{"formula": "KTlWSe4", "sg": "P2_1/m, no. 11", "xc": "r2SCAN+rVV10", "EFG tensor eigenvalue Vzz for K [×10²¹ V/m²]": -1.14, "potassium electric field gradient (EFG) asymmetry parameter": 0.85, "size of the K NMR quadrupolar coupling CQ [MHz]": 1.66, "max. NQR freq. (K) [MHz]": 0.927, "EFG tensor eigenvalue Vzz for Tl [×10²¹ V/m²]": 1.12, "thallium electric field gradient (EFG) asymmetry parameter": 0.32}
{"formula": "K2Co(SeO4)2·2H2O", "sg": "P-1, no. 2", "xc": "r2SCAN+U", "EFG tensor eigenvalue Vzz for K [×10²¹ V/m²]": 1.37, "potassium electric field gradient (EFG) asymmetry parameter": 0.40, "size of the K NMR quadrupolar coupling CQ [MHz]": 2.00, "max. NQR freq. (K) [MHz]": 1.03, "EFG tensor eigenvalue Vzz for Co [×10²¹ V/m²]": 9.72, "cobalt electric field gradient (EFG) asymmetry parameter": 0.69}